DFT results

Sn3Si (P63mc) by PET-OMat-S (machine-learned potential) (remark: without LO-TO splitting) -> highest-frequency Γ mode without LO–TO splitting 312 cm-1
Ni2In3 (P-3m1), +1% biaxial strain in the (0001) plane by PBE -> D(E) averaged from about 0.2 eV below to about 0.2 eV above EF 0.370 states/eV per atom, mean in-plane stress (negative in compression) 1.720 GPa